Calculated properties

Within DFT-r2SCAN, a Zn atom (bonded to 4 O; 2.64 Å from the defect) at interstitial H (charge -1; as a hydroxyl; nearest metals Zn at 2.4 Å, In at 2.6 Å, Zn at 2.6 Å, In at 2.7 Å and Zn at 2.9 Å) in amorphous indium gallium zinc oxide with an atomic ratio of In:Ga:Zn = 5:1:3 (remark: such values missed their lab check; a learned potential made the glass; it may ionize in a larger cell; metals trap two of the electrons, and in HSE06 such forms are almost never as stable as charge +1; includes a lasting rearrangement of the glass) is found to have a quadrupole coupling C_Q of ⁶⁷Zn of 15.6 MHz and a field-gradient asymmetry η of 0.13.
the reaction of F⁻(aq) with the low-k SiOCH model cluster Si(CH3)2(OH)-OSiH3 that breaks the Si–O bond (3 added explicit waters, c(etchant) = 1 mol/L, along the associative path) was studied in DLPNO-CCSD(T)/CBS//B3LYP-D4 plus ωB97M-V/SMD solvation (remark: this method missed its lab check), where its Gibbs energy of the reactant complex relative to the separated reactants (25 °C) equals 30.6 kJ/mol, its Gibbs energy of the first transition state relative to the separated reactants (Si-F forms, 25 °C) equals 72.5 kJ/mol, its Gibbs energy of the intermediate relative to the separated reactants (adduct, 25 °C) equals 64.5 kJ/mol, its Gibbs energy of the second transition state relative to the separated reactants (Si-O breaks, 25 °C) equals 81.6 kJ/mol and its Gibbs energy of the product complex relative to the separated reactants (25 °C) equals 38.4 kJ/mol.
Within DFT-r2SCAN, a Zn atom (neighbours O at 1.95, 1.98 and 2.11 Å; nearest metal Zn at 2.73 Å; 2.84 Å from the defect) with the most spin in its sphere at an O vacancy holding one H (charge 0; as H on metal; the missing O was bonded to 1 Ga and 2 Zn; nearest metals Ga at 1.8 Å, Zn at 2.1 Å, Zn at 2.7 Å, Zn at 2.8 Å and Zn at 3.7 Å) in amorphous indium gallium zinc oxide with an atomic ratio of In:Ga:Zn = 1:1:2 (remark: a learned potential made the glass; it may ionize in a larger cell; this form is never the stable one in HSE06) is found to have a net s spin on the atom (in its PAW sphere) of 0.091 electrons, a net p spin on the atom (in its PAW sphere) of 0.050 electrons and a net d spin on the atom (in its PAW sphere) of -0.001 electrons.
substitutional Cl at the Ti site 4.6 Å below the Si/Ti-terminated C54-TiSi2(131) surface (indexed with a < b < c, Cl off-site after relaxation) was studied in BEEF-vdW on rescaled rev-vdW-DF2 geometries (remark: the same calculation in rev-vdW-DF2 missed its lab check on pure metals; a host atom moved far off its site; metastable, as a structure with a displaced host atom lies lower), where its substitution energy (Cl taken from gaseous HCl minus ½ H2, Ti returned to solid Ti) equals 5.45 eV.
A C atom (bonded to H, 2 C and La; one of 15 alike) of gaseous tris(cyclopentadienyl)lanthanum (LaCp3) (isolated molecule) was studied in r2SCAN on r2SCAN+rVV10 geometries, where its Bader charge of C (ground state) equals -0.10 e, its Bader charge of C (with the core hole, counting its charge) equals -1.27 e and its range of the initial-state C 1s shifts over the like atoms (highest less lowest) equals 0.07 eV.
P_i diffusion in cubic BAs in F-43m (path: the lowest for long-range travel, charge -1) was studied in DFT-r2SCAN (remark: not checked against measurements), where its migration barrier equals 1.58 eV, its migration volume (positive if pressure raises the barrier) equals 1.5 Å³, its slope of the migration barrier with tensile biaxial strain in the (001) plane (minimum over orientations) equals -32 meV/%, its slope of the migration barrier with tensile biaxial strain in the (001) plane (maximum over orientations) equals -15 meV/%, its slope of the migration barrier with tensile strain under uniaxial stress along [110] (minimum over orientations) equals -151 meV/% and its slope of the migration barrier with tensile strain under uniaxial stress along [110] (maximum over orientations) equals 120 meV/%.
Within HSE06-D3(BJ) on r2SCAN+rVV10 geometries, a parallel bilayer of HfSe2 on GaSe in AbbA CaB stacking (sites lettered from the bottom, anions in capitals, strained to a common lattice) (remark: not checked against measurements; sensitive to the layer spacing, which this method didn't relax) is found to have an energy relative to AbbA BcA stacking of 16.67 meV per unit cell.
The reaction SiCl4 → SiCl3* + Cl* (opening one of the surface's Si-O bonds) on dried amorphous SiO2 with 1.4 × 10¹⁴ free OH/cm² and strained, exposed surface Si (A = 1.45 nm² per cell) was studied in rev-vdW-DF2//r2SCAN+rVV10 (remark: r2SCAN+rVV10 missed its lab check on barriers; one patch of a glass that a learned potential made; the slab has a lower form), where its activation barrier (from the adsorbed state) equals 0.64 eV and its transition-state energy (relative to the separated reactants) equals 0.16 eV.
Within PBE0-D3(BJ)//ωB97X-D3(BJ), the ligand redistribution VOCl3(g) + AlH3(g) → VH(O)Cl2(g) + AlH2Cl(g) (remark: not checked against measurements) is found to have a reaction enthalpy at 298 K of -27.4 kJ/mol.
HfO2 in P21/c (baddeleyite structure, axes a < b < c, β = 100°, in biaxial tension in (010), equal strains in the plane, free along its normal) was studied in DFT-r2SCAN, where its distance between the Hf-O neighbours that the load stretches most (at 0% biaxial strain) equals 2.239 Å, its distance between the Hf-O neighbours that the load stretches most (at 0.8% biaxial strain) equals 2.261 Å, its distance between the Hf-O neighbours that the load stretches most (at 2% biaxial strain) equals 2.295 Å, its distance between the Hf-O neighbours that the load stretches most (at 3% biaxial strain) equals 2.332 Å and its distance between the Hf-O neighbours that the load stretches most (at 4% biaxial strain) equals 2.377 Å.
Within PBE0-D3(BJ)/SMD//B3LYP-D4 with no outer waters, the aqueous conversion of [Cu(C2H7NO)(H2O)4]²⁺ (octahedral, doublet, ligand bound by 1 alcohol OH and 1 amine N, protonated at coordinated alcohol O) to [Cu(C2H7NO)(H2O)3]²⁺ (square pyramidal, doublet, ligand bound by 1 alcohol OH and 1 amine N, protonated at coordinated alcohol O) (balanced by liquid water; ligand, in any protonation state: ethanolamine) (remark: not checked against measurements) is found to have a standard Gibbs energy change at 25 °C of 0.8 kJ/mol.
Within DFT-HSE06, a Si vacancy with added 4 H near the interface of nitrided SiO2 on 4H-SiC(11-20) (2.2 Å into the 4H-SiC from interface 1) (remark: one site in one model; shallow levels aren't counted) is found to have a stable charge across the gap of 4H-SiC of 0.00 e.
Within DFT-PBEsol, layered hexagonal (held flat) GaN with Be on 16.7% of the cation sites and Sn on 16.7% of the cation sites (stress-free, one quasi-random Ga32Be8Sn8N48 cell) (remark: not checked against measurements) is found to have an energy relative to the wurtzite phase of 381.8 meV per formula unit.
m-phase Hf0.5Zr0.5O2 (P21/c) with a germanium content of 6.25% of all cations (-1% biaxial strain relative to the polar phase's (111) plane, lowest-energy orientation for this phase, one Hf15Zr15Ge2O64 SQS cell) was studied in DFT-r2SCAN (remark: not checked against measurements; the monoclinic phase is strongly distorted), where its shortest edge of the pseudocubic cell equals 5.059 Å, its middle edge of the pseudocubic cell equals 5.161 Å and its longest edge of the pseudocubic cell equals 5.387 Å.
Within transition-state theory on rev-vdW-DF2//r2SCAN+rVV10, the reaction Ge-H* + MoO2Cl2 → Ge-Cl* + MoHO2Cl (ligand's swap with surface hydrogen) on Ge(100)-(2×1), with one H on each dimer atom (1.28 nm² cell) (remark: not checked against measurements; the products lie above the transition state) is found to have a log10 of the rate of crossing the barrier in s⁻¹ (from the gas at 1 Torr, per free site, 100 °C) of -5.2, a log10 of the rate of crossing the barrier in s⁻¹ (from the gas at 1 Torr, per free site, 200 °C) of -3.9, a log10 of the rate of crossing the barrier in s⁻¹ (from the gas at 1 Torr, per free site, 300 °C) of -3.1, a log10 of the rate of crossing the barrier in s⁻¹ (from the gas at 1 Torr, per free site, 400 °C) of -2.5, a log10 of the rate constant of crossing the barrier in s⁻¹ (from the adsorbed state, 100 °C) of 2.2 and a log10 of the rate constant of crossing the barrier in s⁻¹ (from the adsorbed state, 200 °C) of 4.3.
gaseous Cu(thd)2 (thd: 2,2,6,6-tetramethyl-3,5-heptanedionato) was studied in ωB97M-V//PBE0-D3(BJ), where its ground-state spin multiplicity equals 2.